DFT results

1. silicon (100)-(2×1) with a single bromine on each dimer atom, etch step Br2(g) → Br (near the surface, with no covalent bond to it) + Br (on its neighbour Si), with none of the surface's bonds parted, where Br isn't free, but shares its unpaired electron with Br, 2.9 Å away (the first reaction of Br2 near the Si-Si back bond of (*Si)2(*SiBr)SiBr), 1.18 nm² cell: transition-state theory on r²SCAN+rVV10 (remark: this method missed its lab check on barriers; a higher saddle may lie on the way; a lower path may exist; a spin crossing wasn't calculated; a structure isn't fully relaxed; another bond may react more easily; the saddle may be that of another motion) log10 of the reaction rate per free site (s⁻¹) from the gas at 1 Torr and 25 °C -19.1, log10 of the reaction rate per free site (s⁻¹) from the gas at 1 Torr and 250 °C -9.7, log10 of the reaction rate per free site (s⁻¹) from the gas at 1 Torr and 600 °C -4.6, log10(k/s⁻¹) from the adsorbed state at 25 °C -12.5, log10(k/s⁻¹) from the adsorbed state at 250 °C -1.7, log10(k/s⁻¹) from the adsorbed state at 600 °C 4.1